Computed values

crystal  symmetry  system  theory  remark  result
diamond-cubic Ge  Fd-3m  As on Ge's site next to P on Ge's site, at the measured lattice, charge 0, atom: As with 3 Ge at 2.47 Å, part of the defect  r2SCAN ΔSCF  such values missed their lab check; one k-point can split like atoms by about 0.3 eV  ΔEB(As 3d) relative to As_Ge (q = +1) -0.99 eV; initial-state As 3d binding-energy shift with respect to the As_Ge defect with charge +1 -1.06 eV; final-state contribution to the As 3d core-level shift relative to As on the Ge site in charge state +1 0.07 eV
gas-phase dissociative ionization e⁻ + RhCp(C2Me2) → Rh(C2Me2)⁺ + Cp + 2 e⁻  -  C2Me2: 2-butyne  r2SCAN-D4//ωB97X-D3(BJ)  not checked against measurements; a ground state's spin is unsure  thermodynamic threshold energy at 0 K 11.00 eV
the reaction N2H4* + O* → NH2NH* + OH* on Mo(321)  -  -  RPBE//rev-vdW-DF2  not checked against measurements  surface reaction energy ΔE, each adsorbate in its own cell -0.37 eV
orthorhombic PdSi  Pnma  palladium vacancy defect  r2SCAN + dilute-defect thermodynamics  not checked against measurements  effective defect formation energy in the stoichiometric compound at low temperature 0.82 eV
bare TiSi₂(001) in the C54 phase  -  reaction [C5H7O2]* + Ru(tmm)(CO)3 → [C5H7O2]Ru(tmm)(CO)2* + CO (Ru(tmm)(CO)3 = tricarbonyl(trimethylenemethane)ruthenium) at a full inhibitor layer of acetylacetone (enol) (bound by Hacac → C5H7O2* + H*; 2.6 per nm²), less one molecule per cell,, A = 1.57 nm² per cell  optB88-vdW//r2SCAN+rVV10  not checked against measurements; the slab has a lower form  energy of the adsorbed products relative to the separated reactants -0.84 eV
ZrO₂ in the tetragonal P42/nmc structure with Sb replacing 18.8% of the cations, charge-balanced by vacancies on 4.69% of the O sites  -  fully relaxed, single Zr₂₆Sb₆O₆₁ SQS  r²SCAN  not checked against measurements; the tetragonal cell is distorted, and is tetragonal only on average  average high-frequency dielectric constant ε∞ 5.25
a single Mo adatom on Co(0001) with Ga in a quarter of its top layer  -  -  r2SCAN+rVV10  this method missed its lab check on metal adatoms; the added element's arrangement is assumed  E_ads (vs. isolated atom, negative = bound) -2.788 eV
gaseous Ir(iPr-amd)  -  name: (N,N'-diisopropylacetamidinato)iridium  r2SCAN-D4//ωB97X-D3(BJ)  -  singlet–triplet splitting ΔEST (triplet minus singlet, no ZPE) 0.23 eV
amorphous Ta2O5 with 4.7 OH per nm², carrying the product of Mo(CO)6 → Mo(CO)5* + CO  -  reaction Mo(CO)5* + H2 → Mo(CO)4(H2)* + CO, 1.27 nm² cell, gas at 10 Pa  transition-state theory on optB88-vdW//r2SCAN+rVV10  not checked against measurements; one patch of a glass that a learned potential made; the adsorbed and transition states count from slightly different forms of the surface; the ligand could probably leave far faster unaided; the reference surface relaxed to a lower form; the saddle may be that of another motion; the slab has a lower form  log10[k(250 °C)/s⁻¹] for the adsorbed precursor state reacting 3.2
gaseous Ir(OMe)⁻  -  doublet, anion of: methoxoiridium  PBE0-D3(BJ)//ωB97X-D3(BJ)  a ground state's spin is unsure  E_elec(S = 3/2) − E_elec(S = 1/2) 0.00 eV
O–P bond cleavage in adsorbed PO, leaving O* and P*, on Al₃Sc(111) with mixed Al/Sc termination  -  -  RPBE//rev-vdW-DF2  the saddle has no imaginary mode on a rigid slab  transition-state energy relative to the adsorbed reactant 0.33 eV
β-Si₃N₄(0001) with surface densities of 6.0 NH₂/nm² and 6.0 NH/nm²  -  etch step (*N)2(*NH)SiF + SF4(g) → (*N)2SiF2 + *NH(SF3) (SF4 breaking the Si-N back bond (to *NH)), surface area of 1.50 nm² per cell  r2SCAN+rVV10  -  zero-point correction to ΔEr, infinitely separated reactants to product 0.04 eV
amorphous indium gallium zinc oxide with an atomic ratio of In:Ga:Zn = 3:1:2  -  O atom (of a hydroxyl; neighbours Zn at 2.01 Å (which has 5 O), Zn at 2.04 Å (4 O), Zn at 2.08 Å (5 O); H at 1.007 Å; 1.01 Å from the defect) at interstitial H (charge +1; as a hydroxyl; nearest metals Zn at 2.3 Å, Zn at 2.3 Å, Zn at 2.5 Å, In at 2.6 Å and In at 2.7 Å)  r2SCAN with a full core hole  such values missed their lab check; a learned potential made the glass  O K-edge XANES onset shift (same atom, with defect minus without) 1.56 eV; O K-edge NEXAFS centroid shift referenced to the same atom without the defect 0.83 eV
clean RuAl(110)  -  Ge atom (in ClGe; bonded to Cl, and to 2 Ru of the surface) of reacted GeCl4 (split into ClGe (on Ru) and 3 × Cl (on Al and Ru)), adsorbed at a surface density of 1.00 × 10¹⁴ per cm²  r2SCAN ΔSCF on r2SCAN+rVV10 geometries  not checked against measurements; a 3p hole stands in for the 3d one; other products may be lower  Ge 3d5/2 BE shift from Ge with 4 bonded Cl neighbors in GeCl₄ vapor (WF of the adsorbate-free surface added) -5.42 eV; initial-state Ge 3d5/2 binding energy shift (vs. Ge bound to 4 Cl in gaseous GeCl₄, work function of the adsorbate-free surface added) -2.21 eV; core-hole screening part of ΔEB(Ge 3d5/2) relative to Ge coordinated by 4 Cl in GeCl₄(g), with the adsorbate-free work function Φ added -3.21 eV
structurally amorphous Ru₈₀N₂₀  -  liquid-quenched  GGA-PBEsol  a learned potential made the glass  minimum N–N nearest-neighbour separation 2.42 angstrom; N–Ru distance of closest approach 1.90 angstrom; minimum Ru–Ru nearest-neighbour separation 2.38 angstrom
an adlayer of atomic H on Mo/Si-terminated tetragonal MoSi2(110)  -  1.25 nm² cell  rev-vdW-DF2  -  work function at an adsorbate density of 8.0 nm⁻² 5.41 eV; mean atoms-in-molecules (Bader) net charge per adsorbate at 8.0 per square nanometre -0.35 e; work function at an adsorbate density of 11.2 nm⁻² 4.95 eV; mean atoms-in-molecules (Bader) net charge per adsorbate at 11.2 per square nanometre -0.38 e; work function at an adsorbate density of 13.6 nm⁻² 4.68 eV; mean atoms-in-molecules (Bader) net charge per adsorbate at 13.6 per square nanometre -0.40 e
gas-phase dissociation MoMeF⁺ → MoF⁺ + CH3  -  -  ωB97M-V//ωB97X-D3(BJ)  not checked against measurements  D(0 K) 2.37 eV
zinc-blende BP  F-43m  Sb on B's site, in the growth that favours it most, with chemical potentials relative to the elements of 0 eV for Sb and -0.96 eV for B  r2SCAN with HSE06 band edges  not converged with the cell's size; an unsure finite-size correction; not checked against measurements  E_form at the VBM (q = +2) 3.53 eV; formation energy with the Fermi level at midgap 5.49 eV
amorphous Al2O3 with 7.2 OH per nm²  -  reaction O-[C3H9Si]* + Mo(NMe2)4 → O-Mo(NMe2)3* + [C3H9Si]NMe2 (Mo(NMe2)4 = tetrakis(dimethylamido)molybdenum) at a full inhibitor layer of (dimethylamino)trimethylsilane (bound by SiMe3(NMe2) + H* → SiC3H9* + C2H7N; 2.7 per nm²), 1.11 nm² cell  HSE06-D3(BJ)//r2SCAN+rVV10  not checked against measurements; one patch of a glass that a learned potential made; the slab has a lower form  saddle-point energy relative to the isolated reactants 1.76 eV; transition-state energy relative to the adsorbed state 2.52 eV; energy of the adsorbed products relative to the separated reactants 1.46 eV; E(separated products) − E(separated reactants) 0.36 eV
(112̄0)-plane 180° domain wall of wz-Al₀.₇₅₀Ga₀.₂₅₀N  -  (11-20) armchair IDB, one 240-site random-alloy cell  r2SCAN on r2SCAN+rVV10 geometries  not checked against measurements  domain wall energy 313 mJ/m²; average activation energy per unit wall area for moving a flat domain wall by one step 310 mJ/m²
free-standing (01-11) film of 6 cation layers cut from hexagonal (P-3m1) La2O3  -  indexed on a 3.9 × 3.9 × 6.1 Å cell, 2×1 cell, with 3 × (O replaced by NH) on each face per 55 Å² cell  r2SCAN+rVV10  not checked against measurements  relative change in interlayer spacing from the bulk value for cation layers 1 and 2 (layer 1 at the surface, mean of the two faces) -1.3 %; relative change in interlayer spacing from the bulk value for cation layers 2 and 3 (layer 1 at the surface, mean of the two faces) 0.2 %; relative change in interlayer spacing from the bulk value for cation layers 3 and 4 (layer 1 at the surface, mean of the two faces) -0.2 %
bare W(110)  -  WOCl4 adsorbed, 1.13 nm² cell, gas at 10 Pa  transition-state theory on optB88-vdW//r2SCAN+rVV10  not checked against measurements; the adsorbed molecule has a nearly broken bond  log10 of the equilibrium fractional coverage by the intact molecule at 250 °C, ignoring reactions 0.0
amorphous indium gallium zinc oxide with an atomic ratio of In:Ga:Zn = 1:1:4  -  Zn atom (neighbours O at 1.93, 1.95 and 2.00 Å; H at 1.76 Å; nearest metal Zn at 3.08 Å; 1.76 Å from the defect) at an O vacancy holding one H (charge +1; as H on metal; the missing O was bonded to 1 In and 3 Zn; nearest metals Zn at 1.9 Å, Zn at 1.9 Å, Zn at 1.9 Å, In at 2.4 Å and Zn at 3.4 Å)  r2SCAN ΔSCF  not checked against measurements; a learned potential made the glass; without the cell's charged background, about 0.2 eV higher per unit of positive charge  Zn 2p BE shift vs. mean Zn BE of the defect-free film 0.37 eV
HCOOH/Ir(211)  -  -  rev-vdW-DF2  this method missed its lab check on binding energies  harmonic Gibbs free energy of adsorption at 10 Pa and 200 °C 0.10 eV; harmonic Gibbs free energy of adsorption at 10 Pa and 300 °C 0.35 eV; harmonic Gibbs free energy of adsorption at 10 Pa and 400 °C 0.59 eV
(101) surface of α-cristobalite SiO₂ with 4.9 Q³ silanols/nm²  -  band of the rock of CH3 bonded to N (the 3rd highest in wavenumber of 3 such; 4 modes per cell) at the reacting site before the step O-Hf(C5H5)(NMe2)2* → O-HfH(C5H5)(NMe2)* + MeN=CH2 (earlier: HfCp(NMe2)3 binds at O-H and loses NMe2 as HNMe2), in-plane cell area of 1.6 nm²  r2SCAN+rVV10  -  share of the assigned vibration in the band 70 %
gaseous TeHI  -  name: hydridoiodotellurium  r2SCAN-D4//ωB97X-D3(BJ)  not checked against measurements; probably a little low, as the bonds to iodine come out too short  vertical electron affinity 1.02 eV; VDE of the anion 2.59 eV
Σ13 (320)[001] symmetric tilt grain boundary in rock-salt HfN  -  -  GGA-PBEsol  not checked against measurements; the work of separation may be too high; may not be converged  ideal work of separation 2.63 J m⁻²
O vacancy with added NH near the interface of amorphous SiO₂ on amorphous InGaZnO₄  -  1.2 Å from interface 2 on the amorphous InGaZnO₄ side  TASK  one site in one model; one charge is only metastable; the glass itself may hold the carrier; the same calculation in HSE06 missed its lab check  (+1/0) charge transition level above the VBM of amorphous InGaZnO₄ -0.72 eV
isolated system of one neutral chromium atom and one neutral lead atom  -  lowest state found, E(AB) − E(A) − E(B)  scalar-relativistic MP2  not checked against measurements; lacks spin-orbit coupling, which matters here  interatomic potential at 1 Å 189.5 eV; interatomic potential at 1.1 Å 126.2 eV; interatomic potential at 1.2 Å 84.74 eV; interatomic potential at 1.3 Å 56.57 eV; interatomic potential at 1.4 Å 37.26 eV; interatomic potential at 1.5 Å 25.33 eV
Al(N(CH₃)₂)2Cl adsorbed on a (110)-oriented, aluminum-terminated Al₃Ta substrate  -  -  optB88-vdW//rev-vdW-DF2  the same calculation in rev-vdW-DF2 missed its lab check on binding energies  harmonic Gibbs free energy of adsorption at 10 Pa and 200 °C -1.54 eV; harmonic Gibbs free energy of adsorption at 10 Pa and 300 °C -1.22 eV; harmonic Gibbs free energy of adsorption at 10 Pa and 400 °C -0.90 eV
m-ZrO₂  -  complex formed by a hydrogen interstitial defect and a hydrogen interstitial defect, charge -1, spin 1/2, about C1 symmetry, nucleus: Zr with 7 O at 2.08 to 2.26 Å, 3.24 Å from the atom with the most spin  r2SCAN on HSE06 geometries  not checked against measurements; this charge is never the stable one  ⁹¹Zr nuclear quadrupole coupling constant (NQCC) -13.7 MHz
Al₀.₈₃Sc₀.₁₇N (wurtzite), Gd content 4.17% of cation sites  -  σ = 0, Al₃₈Sc₈Gd₂N₄₈ SQS (one configuration), lowest path found for P reversal of 48 f.u., no constraint on the path  r2SCAN+rVV10  4f levels left out  volume per cation site (TS) 22.85 Å^3; c/a ratio at the transition state 1.581; calculated band gap (at the transition state) 3.56 eV